{"compound": "Sc₂Ga₃AlN₆", "space_group": "P3m1, #156", "method": "PET-MAD-S 1.6 (machine-learned potential)", "Hill shear modulus [GPa]": 138.6, "VRH-averaged elastic modulus E [GPa]": 348.1, "second-order elastic constant C11 [GPa]": 472.4, "second-order elastic constant C12 [GPa]": 147.8, "second-order elastic constant C13 [GPa]": 97.08, "second-order elastic constant C33 [GPa]": 511.8}
{"compound": "ZnGeBr6", "space_group": "R3", "method": "PET-MAD-S 1.6+D3(BJ) (machine-learned potential)", "Hill shear modulus [GPa]": 10.20, "VRH-averaged elastic modulus E [GPa]": 25.94, "second-order elastic constant C11 [GPa]": 51.90, "second-order elastic constant C12 [GPa]": 20.63, "second-order elastic constant C13 [GPa]": 3.67, "second-order elastic constant C33 [GPa]": 26.68}